{"compound": "amorphous In-Ga-Zn-O (In:Ga:Zn = 5:1:3)", "system": "O atom (bonded to 1 In, 1 Ga and 1 Zn; to 2 In, 1 Ga and 1 Zn without the defect; 3.50 Å from the defect) at interstitial H (charge -1; as a hydroxyl; nearest metals Zn at 2.5 Å, Zn at 2.8 Å, In at 2.8 Å, In at 2.8 Å and Zn at 2.8 Å)", "method": "LAK on r²SCAN geometries", "remark": "such values missed their lab check; a learned potential made the glass; it may ionize in a larger cell; metals trap two of the electrons, and in HSE06 such forms are almost never as stable as charge +1; includes a lasting rearrangement of the glass", "C_Q (e²qQ/h) of ¹⁷O [MHz]": 2.82}
{"compound": "polar orthorhombic (Pca21) ZrO2 with Ca on 6.25% of the cation sites and Mo on 6.25% of the cation sites", "system": "stress-free, one quasi-random Zr28Ca2Mo2O64 cell", "method": "r²SCAN+rVV10", "⟨Z*⟩ of Ca [e]": 2.58, "⟨Z*⟩ of Zr [e]": 5.41, "⟨Z*⟩ of Mo [e]": 6.41, "⟨Z*⟩ of O [e]": -2.65}
{"compound": "CH3CHOH adsorbed on Ir(111) precovered with 1.9 (MeCp) per nm²", "system": "1.61 nm² cell", "method": "rev-vdW-DF2", "remark": "this method missed its lab check on clean surfaces", "formation energy (gas-phase references: CH₄, H₂O, H₂) [eV]": 1.30}
{"compound": "amorphous In-Zn oxide (In:Zn = 1:2)", "system": "O atom (bonded to 1 In and 4 Zn; to 1 In and 3 Zn without the defect; 3.79 Å from the defect) at an O vacancy holding one H (charge +1; as H on metal; the missing O was bonded to 3 In and 2 Zn; nearest metals Zn at 1.9 Å, In at 2.1 Å, In at 2.5 Å, In at 2.7 Å and Zn at 2.7 Å)", "method": "r2SCAN meta-GGA", "remark": "not checked against measurements; a learned potential made the glass; without the cell's charged background, about 0.2 eV higher per unit of positive charge; with the core hole its sign may differ", "initial-state O 1s binding energy relative to the average for oxygen in the defect-free film [eV]": -0.38, "initial-state O 1s core-level binding energy shift relative to the same atom in the defect-free structure [eV]": -0.45}
{"compound": "exchange reaction ScBr₃(g) + SiF₄(g) → ScBr₂F(g) + SiBrF₃(g)", "method": "CCSD(T)//ωB97X-D3(BJ)", "remark": "not checked against measurements", "ΔH of reaction at 298 K [kJ mol⁻¹]": 57.6}
{"compound": "free-standing GaN(110) film, zinc blende (F-43m), 10 cation layers", "system": "indices based on a 4.5 × 4.5 × 4.5 Å unit cell, 2×2 supercell, coverage of 3 HF per 57 Å² on each side", "method": "r²SCAN on r²SCAN+rVV10 geometries", "remark": "not checked against measurements; sensitive to the arrangement of H", "size of the vacuum-level shift from one face to the other [eV]": 0.01}
{"compound": "(0001) face of β-Si₃N₄ bearing 6.0 NH₂ and 6.0 NH per 100 Å²", "system": "reaction N-H* + Ge(OEt)4 → N-Ge(OEt)3* + EtOH (first ligand exchange), computational cell spanning 1.50 nm^2", "method": "r²SCAN+rVV10", "vacuum-aligned highest occupied eigenvalue of the initial slab [eV]": -4.24, "pre-reaction slab LUMO (vs. vacuum) [eV]": -0.54, "change in the slab's outward dipole per supercell on going from the initial surface to the saddle point [e Å]": -0.21}
{"compound": "gaseous SbF2", "system": "name: antimony difluoride", "method": "binary-encounter-Bethe (BEB) theory on G0W0 levels//ωB97X-D3(BJ)", "remark": "not checked against measurements", "total electron impact ionisation cross-section at 70 eV [Å²]": 6.20, "total electron impact ionisation cross-section at 100 eV [Å²]": 6.26, "total electron impact ionisation cross-section at 200 eV [Å²]": 5.31, "total electron impact ionisation cross-section at 500 eV [Å²]": 3.32, "total electron impact ionisation cross-section at 1000 eV [Å²]": 2.06}
{"compound": "amorphous In-Ga-Zn-O (In:Ga:Zn = 3:1:2)", "system": "H atom (neighbours In at 1.89 Å (which has 4 O), In at 1.91 Å (5 O); nearest O at 2.33 and 2.35 Å) at an O vacancy with one H 3.6 Å away (charge 0; as H on metal; the missing O was bonded to 3 In and 1 Ga; the metals nearest to the vacant site are Zn at 1.7 Å, Ga at 1.8 Å, In at 2.5 Å, Zn at 2.9 Å and Zn at 3.5 Å)", "method": "LAK on r²SCAN geometries", "remark": "a learned potential made the glass; this form is never the stable one in HSE06", "site-projected s spin magnetisation (PAW sphere) [electrons]": 0.006}
{"compound": "hydroxylated w-ZnO(0001) with a bridging OH coverage of 5.6 nm⁻²", "system": "O atom (in CH3O; bonded to C, and to 3 Zn of the surface) of the adsorbed product of the step OH* + MeOH → OMe* + H2O, surface coverage 0.92 nm⁻²", "method": "PBEsol ΔSCF on r²SCAN+rVV10 geometries", "remark": "not checked against measurements; the slab has an unscreened polarization field; the product may have lower forms", "O 1s XPS chemical shift referenced to gaseous methanol (O bonded to H and C) [eV]": -4.70}
{"compound": "Nb substituting for one Al atom at a depth of 4.1 Å in Al/Co-terminated CoAl(110)", "method": "rev-vdW-DF2", "vertical position of Nb above the clean surface's outermost atoms [Å]": -4.08, "Δr(Nb) relative to the lattice site [Å]": 0.04, "closest niobium–cobalt contact distance [Å]": 2.46, "closest niobium–aluminum contact distance [Å]": 2.87, "Bader charge on Nb [e]": 0.94, "max. host atom displacement [Å]": 0.09}
{"compound": "amorphous In-Ga-Zn-O (In:Ga:Zn = 1:4:1)", "system": "hydroxyl's O at interstitial H (charge +1)", "method": "r²SCAN with a full core hole", "remark": "such values missed their lab check; a learned potential made the glass; some sites include a lasting rearrangement of the glass", "photon energy at which the O K-edge cross-section first reaches 0.25 Mb, averaged over the 6 sites bonded to 1 In and 1 Ga (1 eV broadening, calibrated to the measured ZnO peak) [eV]": 533.62, "photon energy at which the O K-edge cross-section first reaches 0.25 Mb, averaged over the 3 sites bonded to 1 In and 2 Ga (1 eV broadening, calibrated to the measured ZnO peak) [eV]": 533.93, "arithmetic mean of the oxygen K-edge onsets of the 4 sites with bonds to 1 indium, 1 gallium and 1 zinc atoms (defined at 0.25 Mb, 1 eV spectral broadening, energy axis calibrated with the measured ZnO peak) [eV]": 533.89, "normalized first moment of the O K-edge absorption spectrum over 528–548 eV (1 eV broadening, calibrated to the measured ZnO peak, 32-site average) [eV]": 539.51, "lowest of 32 site-resolved oxygen K-edge absorption centroids (taken from 528 to 548 eV, spectra broadened by 1 eV and calibrated to the experimental ZnO peak) [eV]": 538.80, "centroid energy E_c of the O K-edge X-ray absorption spectrum (integration window 528–548 eV, 1 eV broadening, measured ZnO peak as energy calibrant, largest value for 32 sites) [eV]": 540.03}